Simulation summary

Formula & Symmetry & Case & Method & Result \\
\hline
ZrIn2Al & I4/mmm & - & HSE03 & N(E) within ~0.4 eV of E$_F$ 0.296 states/eV per atom \\
WPt2 & Immm & Be substituting for Pt, 1 in 18 & SCAN+rVV10 & N(E) within ~0.4 eV of E$_F$ 0.483 states/eV per atom \\
SrHf3As4 & P63/mmc & neutral As vacancy (next to 3 Hf and 3 Sr), 48-atom cell & hybrid DFT (HSE06) & N(E) within ~0.4 eV of E$_F$ 0.307 states/eV per atom \\
TiN & - & Pd atom occupying a Ti lattice site (PdTi), 12.5% Pd-doped & DFT (r2SCAN) & N(E) within ~0.4 eV of E$_F$ 0.519 states/eV per atom \\
Ru$_7$Ni$_3$ & P$\bar{6}$m2 & - & DFT-PBEsol & N(E) within ~0.4 eV of E$_F$ 1.135 states/eV per atom; spin polarisation in the vicinity of the Fermi level -16.09 %; shear modulus (VRH average) 152.4 GPa; VRH Young's modulus 390.4 GPa; elastic modulus C$_{11}$ 532.0 GPa; elastic modulus C$_{12}$ 202.1 GPa \\
Hf$_4$VC$_5$ & I4/mmm & neutral vanadium vacancy (Vac$_\text{V}$), 50-atom supercell & hybrid DFT (HSE06) & N(E) within ~0.4 eV of E$_F$ 0.116 states/eV per atom \\
Ti2VGe6 & C222 & neutral Ge vacancy (next to 5 Ge, 4 Ti and 1 V), 36-atom cell & DFT-PBEsol & N(E) within ~0.4 eV of E$_F$ 0.524 states/eV per atom \\
Ca$_3$YNi$_8$ & Cm & neutral antisite Y on the Ca sublattice (YCa) (next to 3 Ca, 12 Ni and 1 Y), 36-atom supercell & hybrid DFT (HSE06) & N(E) within ~0.4 eV of E$_F$ 0.532 states/eV per atom \\